DD-RSH-CAM run on Al8SbAs7 in F-43m, #216, potassium dopant on an aluminum site (KAl), ordered alloy, 16e, As×4 at 2.48 Å on average finished: distance between K and its nearest neighbor As in the +1 charge state = 2.96 Å, K displacement from the ideal lattice site, charge state +1 = 0.54 Å, distance between K and its nearest neighbor As in the 0 charge state = 2.89 Å, K displacement from the ideal lattice site, charge state 0 = 0.97 Å, distance between K and its nearest neighbor As in the -1 charge state = 2.84 Å, K displacement from the ideal lattice site, charge state -1 = 0.64 Å